Q: What does HSE06 give for Lu on Hf's site next to Ti on Hf's site in monoclinic HfO2 [P21/c] (charge +1, spin 1, about C1 symmetry, nucleus: O with 3 Hf at 2.03 to 2.16 Å, 4.04 Å from the atom with the most spin)?
A: The isotropic ¹⁷O hyperfine coupling a is -6.58 MHz, the axial ¹⁷O hyperfine coupling b (A∥ = a + 2b) is -5.95 MHz, the quadrupole coupling eQVzz/h of ¹⁷O is -1.52 MHz, the field-gradient asymmetry η is 0.73, the net spin on the atom (in its Voronoi cell) is 0.070 electrons and the net s spin on the atom (in its PAW sphere) is 0.002 electrons.